Calculated properties

With r²SCAN+rVV10 with HSE06 band edges, we obtain for NiO (100) [Fm3̄m]/SrBiO₃ (010) [P2₁/c] a valence band offset ΔEv (positive if lower in SrBiO₃) of -0.929 eV and a conduction band offset ΔEc (positive if lower in SrBiO₃) of 2.61 eV.
With r²SCAN+rVV10, we obtain for MgO (100) [Fm3̄m] deposited on ZnGeP₂ (110) [I4̄2d] an interface separation energy of 0.323 J/m2, a shortest film–substrate distance of 2.90 Å and a dipole-induced potential shift at the interface of -0.423 eV.
With r²SCAN+rVV10, we obtain for Cd (101̄1) [P6₃/mmc] deposited on CaO (100) [Fm3̄m] (remark: this method failed a lab check: work of separation) an interface separation energy of 0.736 J/m2.
With r²SCAN+rVV10 with HSE06 band edges, we obtain for Fm-3m HoAs(100) on Fm-3m BaO(100) (remark: this method failed a lab check: a barrier's change between two metals on one substrate; 4f levels left out) an n-SBH of 0.0794 eV and a p-SBH of 3.15 eV.
With r²SCAN+rVV10 with HSE06 band edges, we obtain for the CaI₂/SbI₃ vdW heterojunction (remark: this method failed a lab check: barrier for holes) a valence band offset ΔEv (positive if lower in CaI₂) of 0.638 eV.
Calculations on Y₅Ge₃ (0001) [P6₃/mcm] deposited on Cu (111) [Fm3̄m] with r²SCAN+rVV10 yield an interface separation energy of 2.41 J/m2, a shortest film–substrate distance of 2.48 Å and an interfacial contact potential of -1.12 eV.
With r²SCAN+rVV10, we obtain for NiSb₂ (110) [Pnnm] deposited on CaZrO₃ (010) [Pnma], fit 2 a shortest film–substrate distance of 1.98 Å and a dipole-induced potential shift at the interface of 1.26 eV.
Calculations on W3Tc on amorphous ZrO2 with DFT-r2SCAN (remark: a learned potential made the glass) yield a work function Φ of the detached electrode of 4.24 eV and an ideal work of separation with unrelaxed surfaces of 2.97 J/m2.
Calculations on Hf₂Si (211) [I4/mcm] deposited on Hf₂Ge (211) [I4/mcm], fit 2 with r²SCAN+rVV10 yield an interface separation energy of 4.81 J/m2, a shortest film–substrate distance of 2.62 Å and an interfacial contact potential of -0.0196 eV.
With DFT-r2SCAN, we obtain for WZr on top of amorphous SiO₂ (remark: a learned potential made the glass) an effective work function of the metal on the dielectric of 3.72 eV, a work function Φ of the detached electrode of 3.31 eV and an ideal work of separation with unrelaxed surfaces of 2.86 J/m2.
With DFT-r2SCAN, we obtain for Zr4MnCu (P4/mcc) a bulk modulus B of 99 GPa.
With r²SCAN+rVV10 with HSE06 band edges, we obtain for Ir (001) on SiO₂ (100) (rutile structure) an n-SBH of 3.35 eV.
Calculations on BN (0001) [P6₃/mmc] deposited on LaSeF (0001) [P6₃/mmc] with r²SCAN+rVV10 yield an interface separation energy of 0.227 J/m2, a shortest film–substrate distance of 2.74 Å and a dipole-induced potential shift at the interface of -0.187 eV.
Calculations on LaGa₂ (101̄1) [P6/mmm] deposited on Cu (110) [Fm3̄m], fit 2 with r²SCAN+rVV10 yield an interface separation energy of 2.37 J/m2, a shortest film–substrate distance of 2.33 Å and an interfacial contact potential of -0.882 eV.
Calculations on C (0001) [P6₃/mmc] deposited on XeF₃ (101̄) [P2₁/c] with r²SCAN+rVV10 yield a shortest film–substrate distance of 2.89 Å and a dipole-induced potential shift at the interface of -0.947 eV.
With r²SCAN+rVV10, we obtain for Imm2 Cu2SnTe3(121) on Pmc21 ScAlN2(100) [wurtzite (11-20)] a shortest film–substrate distance of 2.12 Å and a dipole-induced potential shift at the interface of 2.63 eV.